Computed values

* α-aluminum(III) oxide, nearest-neighbor Hᵢ–Ca(Al) pair, charge +2, spin 1, about C1 symmetry, nucleus: Al with 6 O at 1.80 to 2.12 Å, 5.85 Å from the atom with the most spin: r2SCAN on HSE06 geometries (remark: the isotropic part lacks core polarization) isotropic component of the aluminum-27 hyperfine interaction -9.20 MHz, ²⁷Al dipolar hyperfine coupling b (A_∥ = a_iso + 2b) 0.19 MHz
* wurtzite AlN (space group P63mc), Hf on Al's site next to S on N's site, charge +1, spin 1/2, about Cs symmetry, nucleus: Al with 4 N at 1.86 to 1.96 Å, 2.83 Å from the atom with the most spin: PBEsol on HSE06 geometries (remark: the isotropic part lacks core polarization) isotropic component of the aluminum-27 hyperfine interaction 27.9 MHz, ²⁷Al dipolar hyperfine coupling b (A_∥ = a_iso + 2b) 0.31 MHz